When the C_O defect in ferroelectric orthorhombic HfO2 (4a site, nearest neighbours 4 Hf + 3 O, d_avg = 2.33 Å) is calculated with r2SCAN with HSE06 band edges (remark: the host's gap may be too narrow), the (4+/3+) charge transition level above the VBM is 2.61 eV, the (4+/3+) charge transition level below the CBM is 3.47 eV, the (1-/2-) charge transition level above the VBM is 3.09 eV and the (1-/2-) charge transition level below the CBM is 3.00 eV.
When Be on Si's site in 4H-SiC (space group P63mc) (on the hexagonal site of Si, net spin 1 μB at charge -1 and 0 μB at charge -2) is calculated with DD-r2SCAN, the (1-/2-) charge transition level above the VBM is 1.31 eV and the (1-/2-) charge transition level below the CBM is 2.19 eV. In experiments on SiC (6H, P63mc), the defect level above the valence band is 0.6 eV (for Be, acceptor, second of two levels, p-type, Hall effect). In experiments on SiC (phase not stated), the defect level above the valence band is 0.42 eV (for Be, Hall mobility, acceptor, one of two levels of double acceptor, simplified analysis, Hall measurements).